{"formula": "loss of one I atom from adsorbed CH3CH2I to the Mo(110) surface, leaving C2H5* and I*, at a C6H6 precoverage of 1.7 per nm²", "case": "supercell area of 1.75 nm²", "xc": "optB88-vdW//rev-vdW-DF2", "remark": "the same calculation in rev-vdW-DF2 missed its lab check on clean surfaces' barriers; further bonds break past the saddle", "barrier height from the adsorbed reactant to the transition state [eV]": 0.01, "activation barrier for the back reaction starting from separately adsorbed products [eV]": 1.96}
{"formula": "the reaction Si3H8* → SiH3SiH2* + SiH3* on Si-terminated tetragonal MoSi2(112) precovered with 9.7 CO per nm²", "case": "1.24 nm² cell", "xc": "optB88-vdW//rev-vdW-DF2", "remark": "the same calculation in rev-vdW-DF2 missed its lab check on clean surfaces' barriers; the surface itself rearranges; the layer rearranges into a lower form than its reference; the layer has a lower arrangement that the search missed; counts from the reactant's rearranged layer; may include a further rebuilding of the surface; only an estimate, as no saddle converged", "barrier height from the adsorbed reactant to the transition state [eV]": 2.90}
{"formula": "SiFCH3* dissociation to SiCH3* + F* on the Ti5Si3(0001) surface exposing both Si and Ti", "xc": "rev-vdW-DF2", "remark": "this method missed its lab check; the program warned about an electronic state; the barrier may be too low, as DFT didn't follow the whole path", "barrier height from the adsorbed reactant to the transition state [eV]": 0.12}
{"formula": "H-elimination step cyclo[C(CH3)CH(O)CHCCH]* → cyclo[C(CH3)CCCHCH(O)]* + H* on an Ir(100) slab", "xc": "r2SCAN+rVV10//rev-vdW-DF2", "remark": "the same calculation in rev-vdW-DF2 missed its lab check", "barrier height from the adsorbed reactant to the transition state [eV]": 0.47}